Computed values

Q: What does r2SCAN, from the optical spectrum give for FeMn3 (space group Immm)?
A: The ωp,intra is 3.02 eV.

Q: What does PBEsol, from the optical spectrum give for Zr3ScN (space group Pm-3m) (wavelength: 633, thickness: 10)?
A: The ωp,intra is 3.73 eV.

Q: What does r2SCAN, from the optical spectrum give for Pd13Te2 (space group P-1)?
A: The ωp,intra is 3.22 eV.

Q: What does r2SCAN, from the optical spectrum give for AgRhNd2 (space group P21/m)?
A: The ωp,intra is 3.80 eV.

Q: What does r2SCAN, from the optical spectrum give for cubic sodium tungsten bronze (WNaO3)?
A: The ωp,intra is 5.40 eV.

Task: estimate the r2SCAN+rVV10, from the optical spectrum result for VNiTe2 (space group P-3m1) (wavelength: 1550, thickness: 10).
Answer: ωp,intra 1.30 eV

Q: What does r2SCAN, from the optical spectrum give for AlFeSc (space group Cmcm)?
A: The ωp,intra is 3.22 eV.

Q: What does r2SCAN, from the optical spectrum give for Sb3Te2 (space group R-3m)?
A: The ωp,intra is 5.30 eV.

Task: estimate the r2SCAN, from the optical spectrum result for NiMoTi3 (space group R3m).
Answer: ωp,intra 2.71 eV

Q: What does r2SCAN, from the optical spectrum give for Zn3Ni4Mn (space group R-3m)?
A: The ωp,intra is 5.96 eV.

Task: estimate the r2SCAN, from the optical spectrum result for D03 triiron silicide.
Answer: ωp,intra 6.29 eV

Q: What does r2SCAN, from the optical spectrum give for Zr6P2N (space group P-62m)?
A: The ωp,intra is 2.31 eV.